DFT results

DFT (PBE) gives MgLaScO4 (space group I4mm) an electron effective mass m* of 0.61 m0. PW91 predicts that ordered ZnTe₀.₇₅S₀.₂₅ (space group #9) (P1 order with 42% unlike pairs) has an electron effective mass m* of 0.09 m0. DFT (PBE) predicts that VCoSi (space group #216) (-3% biaxial strain in the (001) plane, other dimensions held) has an electron effective mass m* of 0.27 m0. PBE+D3(BJ) predicts that Sb₂SSeTe (space group #160) has an electron effective mass m* of 0.30 m0.